| Formula | System | Theory | Remark | Radius of the largest void, to the nearest nucleus (at 15% strain) [Å] | Largest lateral slip between neighbouring atoms (at 15% strain) [Å] |
|---|---|---|---|---|---|
| Σ5 (310)[001] symmetric tilt grain boundary in fcc Ag | pulled along its normal at 0 K with the lateral lattice held, 40-site bicrystal 4.1 Å across at its narrowest with boundaries 13 Å apart, 450 eV cutoff, strain counted from the clean bicrystal's length | r²SCAN | not fully relaxed | 3.1 | 1.8 |
| the Σ3 (111)[1-10] symmetric tilt grain boundary in fcc Rh | pulled along its normal at 0 K with the lateral lattice held, 12-site bicrystal 2.7 Å across at its narrowest with boundaries 13 Å apart, 450 eV cutoff, strain counted from the clean bicrystal's length | r²SCAN | not fully relaxed | 2.5 | 0.1 |